DFT results

intermetallic Mn5FeCo6(010) surface (Cmmm), 6.0 Å film / HISS / D(E) averaged from about 0.2 eV below to about 0.2 eV above E_F: 0.176 states/eV per atom / electron spin polarization in an energy window around E_F: 23.06 % / highest spin moment of any atom: 4.024 Bohr magnetons
CuClI(100) surface (P-1), 8.1 Å film / r²SCAN / D(E) averaged from about 0.2 eV below to about 0.2 eV above E_F: 1.071 states/eV per atom
intermetallic Rh4Pt(110) surface (I4/m), 8.5 Å film / r²SCAN / D(E) averaged from about 0.2 eV below to about 0.2 eV above E_F: 1.612 states/eV per atom
Sc4TiO4Se4(001) surface (C2/m), 16.2 Å film / GGA-PBEsol / D(E) averaged from about 0.2 eV below to about 0.2 eV above E_F: 0.071 states/eV per atom